DFT results

* SnGe7 [R3]: r2SCAN lattice constant a 10.13 Å, lattice constant c 6.045 Å
* PtCu3 [Pm-3m], Cr substitutional on Cu, 1 of 24 replaced: r2SCAN lattice constant a 3.692 Å, mean distance from the doped site to its 12 nearest neighbours 2.632 Å, change in volume per atom 0.731 %
* BaZrO3 [I4/mcm], Sr substituting for Zr, 1 in 8: PBEsol lattice constant a 5.937 Å, lattice constant c 8.520 Å, mean distance from the doped site to its 6 nearest neighbours 2.316 Å, change in volume per atom 3.047 %
* La2Ir3AgSb4 [P-4m2], In substitutional on Ir (4-fold site), 1 of 12 replaced: r2SCAN lattice constant a 4.648 Å, lattice constant c 10.63 Å, mean distance from the doped site to its 4 nearest neighbours 2.975 Å, change in volume per atom 1.828 %
* TiVO4, (110) thin film, ~14 Å thick ({112} of the parent tetragonal lattice): PBEsol lattice constant a 5.288 Å, lattice constant b 5.388 Å, mean distance to the nearest neighbour 1.816 Å, height between the outermost atoms 13.39 Å
* Zr4NbC2N3 [R3m]: r2SCAN lattice constant a 3.264 Å, lattice constant c 39.62 Å
* Ni2AuIn [P4/mmm]: r2SCAN lattice constant a 4.004 Å, lattice constant c 3.583 Å
* SrScAs [I4/mmm]: r2SCAN lattice constant a 4.426 Å, lattice constant c 16.05 Å
* LiIrPb2O6 [R3], Bi substituting for Pb (site 2 of 2), 1 in 8: r2SCAN lattice constant a 5.593 Å, lattice constant c 13.92 Å, mean distance from the doped site to its 6 nearest neighbours 2.347 Å, change in volume per atom 0.088 %
* Mn4ZnN3 [P63/mmc]: PBEsol lattice constant a 2.815 Å, lattice constant c 21.89 Å
* SrAgZn2In [C2], Au substitutional on Ag, 1 of 5 replaced: r2SCAN lattice constant a 6.225 Å, lattice constant b 11.67 Å, lattice constant c 4.392 Å, mean distance from the doped site to its 5 nearest neighbours 2.733 Å, change in volume per atom -0.239 %
* Al3B3P4As2 [Cm]: r2SCAN lattice constant a 18.97 Å, lattice constant b 3.579 Å, lattice constant c 6.243 Å